Simulation summary

## Hf2SnSe6 [P-3m1]
r2SCAN+rVV10 results
atomic volume: 25.6 Å³ per atom